Cu4 Mg1 Sn1 (F-43m, no. 216)
functional: PW91
DOS within ~0.4 eV of E_F: 0.190 states/eV per atom

Al4 C4 Ti1 V7 (Pm, no. 6), Nb on the vanadium site (site 7 of 7), doped with 14.3% niobium
functional: SCAN
DOS within ~0.4 eV of E_F: 0.499 states/eV per atom

Nb1 Se2, As on the Se site in a sheet, in-plane strain ε_xx = ε_yy = -0.75%, 12.5% As
functional: DFT-r2SCAN
DOS within ~0.4 eV of E_F: 0.700 states/eV per atom

C14 YOs2 (P63/mmc, no. 194), Gd on the Y site, substituted fraction x = 1/12
functional: DFT-PBEsol
DOS within ~0.4 eV of E_F: 0.934 states/eV per atom
spin polarisation in the vicinity of the Fermi level: 0.02 %
net spin magnetisation per cell: 6.848 Bohr magnetons
maximum local spin moment: 6.785 Bohr magnetons

ordered Hf0.25Zr0.75N (Pm-3m, no. 221)
functional: DFT-PBEsol
DOS within ~0.4 eV of E_F: 0.321 states/eV per atom
E_mix (ref. HfN and ZrN, both Fm-3m): 2.174 meV per atom

Si4 Ta1 W1 (C2/m, no. 12)
functional: DFT-r2SCAN
DOS within ~0.4 eV of E_F: 0.232 states/eV per atom

In4 Pb1 Sn3 (I-42m, no. 121), As on the Pb site, substituted fraction x = 1/4
functional: r²SCAN+rVV10
DOS within ~0.4 eV of E_F: 0.492 states/eV per atom

Ta4SiC3 (Pm-3m)
functional: DFT-PBEsol
DOS within ~0.4 eV of E_F: 0.391 states/eV per atom

Au1 Ga1 Li2 (F-43m, no. 216), Pb on the Ga site, doped with 25% lead
functional: DFT-r2SCAN
DOS within ~0.4 eV of E_F: 0.262 states/eV per atom

C1 Ge2 Si3 (P3m1, no. 156), neutral C-on-Ge antisite (site 2 of 2), supercell of 24 atoms
functional: GFN1-xTB (tight binding)
DOS within ~0.4 eV of E_F: 0.086 states/eV per atom

C1 N1 Ti2 (Pmm2, no. 25)
functional: DFT (LDA)
remark: doubtful
DOS within ~0.4 eV of E_F: 0.659 states/eV per atom

NiZnSb (F-43m), Au substituting for Ni, 1 in 8
functional: DFT-PBEsol
DOS within ~0.4 eV of E_F: 0.339 states/eV per atom

Ba4 Bi3 (I-43d, no. 220)
functional: DFT-r2SCAN
remark: doubtful
DOS within ~0.4 eV of E_F: 0.624 states/eV per atom

phi-AgIn2, neutral In-on-Ag antisite, supercell of 24 atoms
functional: DFT-PBEsol
DOS within ~0.4 eV of E_F: 0.384 states/eV per atom

Co3 Ni1 Si4 (R3, no. 146)
functional: WC
DOS within ~0.4 eV of E_F: 0.352 states/eV per atom

vacancy-ordered double perovskite Rb2WCl6 (Fm-3m, no. 225)
functional: DFT-PBE
remark: doubtful
DOS within ~0.4 eV of E_F: 0.774 states/eV per atom

Fe1 Ni6 Pt1 (P4/mmm, no. 123)
functional: DFT-r2SCAN
DOS within ~0.4 eV of E_F: 0.917 states/eV per atom
spin polarisation in the vicinity of the Fermi level: -64.47 %
maximum local spin moment: 3.107 Bohr magnetons

Nb2 O3 Pd1 S3 (Cm, no. 8), neutral O monovacancy (site 2 of 3), supercell of 27 atoms
functional: r²SCAN+D3(BJ)
DOS within ~0.4 eV of E_F: 0.138 states/eV per atom

Nb1 O6 Ta2 W1 (Cm, no. 8)
functional: DFT (LDA)
DOS within ~0.4 eV of E_F: 0.276 states/eV per atom
E_mix (ref. TaNbO3 and TaWO3, both Cm): -0.547 meV per atom

WMoGeSi3 (P4mm), neutral Si vacancy (next to 1 Ge, 1 Mo, 4 Si and 4 W), 24-atom cell
functional: DFT-PBE
DOS within ~0.4 eV of E_F: 0.335 states/eV per atom

C2 Nb1 Ti3 (Imm2, no. 44)
functional: DFT-PBEsol
DOS within ~0.4 eV of E_F: 0.606 states/eV per atom

PtNi2 (Immm)
functional: DFT-PBEsol
DOS within ~0.4 eV of E_F: 1.416 states/eV per atom
spin polarisation in the vicinity of the Fermi level: -53.85 %
maximum local spin moment: 0.759 Bohr magnetons

S4 Se4 Ta1 W3 (P3m1, no. 156), Sb on the W site (site 1 of 3), substituted fraction x = 1/9
functional: DFT (LDA)
DOS within ~0.4 eV of E_F: 0.278 states/eV per atom

fluorite-type PtAl2 (Fm-3m, no. 225), Ge on the Al site, substituted fraction x = 1/16
functional: DFT-PBEsol
DOS within ~0.4 eV of E_F: 0.381 states/eV per atom

LiZn3 (P63/mmc), Ag substituting for Zn, 5.56% Ag
functional: DFT (LDA)
remark: doubtful: the k-mesh, or the interpolation on it, may be too coarse
DOS within ~0.4 eV of E_F: 0.212 states/eV per atom

Al1 C2 Ga1 Ti6 (P4/mmm, no. 123), Mg on the Ti site (site 3 of 3), doped with 16.7% magnesium
functional: DFT-PBEsol
DOS within ~0.4 eV of E_F: 0.672 states/eV per atom

TiMo3C2Si2 (P3m1), Fe substituting for Mo (site 2 of 3), 16.7% Fe
functional: optB86b-vdW
DOS within ~0.4 eV of E_F: 0.514 states/eV per atom

ordered In0.5Ga0.5Te (R-3m, no. 166)
functional: DFT-PBEsol
DOS within ~0.4 eV of E_F: 0.399 states/eV per atom

Ru1 W1 (P-6m2, no. 187)
functional: DFT-PBEsol
DOS within ~0.4 eV of E_F: 0.851 states/eV per atom

Co1 Si1 Ti1 (P-62m, no. 189)
functional: DFT-PBEsol
DOS within ~0.4 eV of E_F: 0.738 states/eV per atom

Hf2 N4 Nb1 Ta1 (P3m1, no. 156), neutral N monovacancy (next to 3 Hf and 3 Ta), supercell of 32 atoms
functional: DFT-PBE
DOS within ~0.4 eV of E_F: 0.310 states/eV per atom

Au3 Li1 (Pm-3m, no. 221), Pd on the Li site, doped with 12.5% palladium
functional: DFT-r2SCAN
remark: doubtful
DOS within ~0.4 eV of E_F: 0.271 states/eV per atom